Simulation summary

With optB88-vdW, we obtain for hafnium ditelluride [P-3m1, no. 164] a lowest optical phonon at the zone centre (negative if imaginary) of 82.84 cm⁻¹.
Calculations on PtSSe [P3m1, no. 156] (P3m1 ordered phase, 12% dissimilar pairs) with rev-vdW-DF2 (remark: doubtful: it includes the strain energy of another functional's geometry) yield an energy of formation of -0.43 eV/atom.
With LDA, we obtain for Mo4Se7Te [Cm, no. 8] (remark: doubtful: it includes the strain energy of another functional's geometry) an energy of formation of -0.56 eV/atom.
Calculations on Co3Mo [Pm-3m, no. 221] (using the TaCo3 cell parameters) with rSCAN yield a density of states within about 0.2 eV of the Fermi level of 0.567 states/eV per atom, a mean Fermi velocity of 2.837 10⁵ m/s, a spin polarisation near the Fermi level of 11.46 % and a largest spin moment on one atom of 0.582 μB.